First-principles data

According to HSE06, As on N's site next to interstitial F in wurtzite GaN (P63mc) (charge 0, spin 1/2, about Cs symmetry, nucleus: Ga with 3 N at 1.93 to 1.94 Å and 1 As at 2.30 Å, 2.3 Å from the atom with the most spin, mean of 2 alike) (remark: this charge is never the stable one; the isotropic part lacks core polarization) has a principal ⁶⁹Ga hyperfine value (smallest in size) of -10.7 MHz, a principal ⁶⁹Ga hyperfine value (middle in size) of -17.1 MHz and a principal ⁶⁹Ga hyperfine value (largest in size) of -18.0 MHz.
At the HSE06 level, calcium replacing gallium neighboring lithium replacing gallium in monoclinic gallium oxide (charge -2, spin 1/2, on the Ga site with 4 O at a mean 1.84 Å and the Ga site with 6 O at a mean 2.00 Å, about C1 symmetry, nucleus: Ga with 6 O at 1.93 to 2.03 Å, 1.93 Å from the atom with the most spin) (remark: the isotropic part lacks core polarization) shows a principal ⁶⁹Ga hyperfine value (smallest in size) of -83.5 MHz, a principal ⁶⁹Ga hyperfine value (middle in size) of -85.0 MHz and a principal ⁶⁹Ga hyperfine value (largest in size) of -86.7 MHz.